{"formula": "SrSnI4", "sg": "C2/m", "xc": "r2SCAN+rVV10", "electron mass (along b) [m_e]": 0.22, "electron mass (at 12° from the normal to the ab plane) [m_e]": 0.70, "electron mass (at 12° from a) [m_e]": 1.6}
{"formula": "Bi3MnO6", "sg": "Cmc2_1, #36", "xc": "r2SCAN+U", "energy above hull [meV/atom]": 75, "density [g/cm³]": 8.65, "formation energy with spin-orbit coupling [eV/atom]": -1.326}
{"formula": "MnO5Se2", "sg": "Pbcn, #60", "xc": "r2SCAN+U", "mean Bader basin volume (Mn) [Å³]": 10.3, "mean Bader basin volume (Se) [Å³]": 14.7, "mean Bader basin volume (O) [Å³]": 15.1}
{"formula": "Br12La7Tc", "sg": "R-3, #148", "xc": "r2SCAN+rVV10", "mean Bader basin volume (La) [Å³]": 24.1, "mean Bader basin volume (Tc) [Å³]": 34.4, "mean Bader basin volume (Br) [Å³]": 40.9}